DFT results

intermetallic KAu [Pm$\bar{3}$m, No. 221]; r²SCAN+rVV10; heat of formation -0.3 eV atom⁻¹
Na$_{2}$Ba$_{3}$Sr$_{3}$Ca$_{2}$B$_{6}$N$_{12}$ [R$\bar{3}$m, No. 166]; HSE06; heat of formation -1.1 eV atom⁻¹
Al$_{5}$C$_{3}$N [P6$_{3}$mc, No. 186]; r2SCAN; heat of formation -0.5 eV atom⁻¹
Lu3Zr3Ni2 [Amm2]; r2SCAN; heat of formation -0.2 eV atom⁻¹
rhombohedral Y2Bi12HfRuO24 [R-3]; r2SCAN; heat of formation -1.7 eV atom⁻¹
Cu$_{3}$O$_{4}$ (copper oxide) [C2/c, No. 15]; r²SCAN+U+rVV10; heat of formation -0.5 eV atom⁻¹
LuRu$_{2}$Si$_{2}$ (lutetium ruthenium silicide) [I4/mmm, No. 139]; r2SCAN; heat of formation -0.9 eV atom⁻¹
Be$_{5}$Ge$_{2}$Si$_{3}$N$_{10}$ [P2$_{1}$, No. 4]; r2SCAN; heat of formation -1.1 eV atom⁻¹
Ga$_{2}$GeO$_{5}$ [Pbam, No. 55]; HSE06; heat of formation -1.8 eV atom⁻¹
LiHgAl3Si3O12 [P-1]; r2SCAN; heat of formation -2.8 eV atom⁻¹
Al$_{4}$GeO$_{8}$ [P2$_{1}$/c, No. 14]; r2SCAN; heat of formation -2.9 eV atom⁻¹
Sr$_{2}$CaSn$_{2}$O$_{7}$ (strontium calcium tin oxide) [Cmc2$_{1}$, No. 36]; r²SCAN+rVV10; heat of formation -2.6 eV atom⁻¹
BaRuRhGe$_{2}$ (barium ruthenium rhodium germanide) [I$\bar{4}$m2, No. 119]; r2SCAN; heat of formation -0.7 eV atom⁻¹
GaAl$_{3}$Sb$_{4}$ (gallium aluminum antimonide) [P$\bar{4}$3m, No. 215]; r²SCAN+rVV10; heat of formation -0.2 eV atom⁻¹
Cs$_{2}$Ti$_{5}$O$_{10}$ (cesium titanium oxide) [Cmcm, No. 63]; r2SCAN; heat of formation -3.1 eV atom⁻¹
AcCu$_{8}$In$_{7}$O$_{16}$ (actinium copper indium oxide) [Cmcm, No. 63]; HSE06; heat of formation -1.3 eV atom⁻¹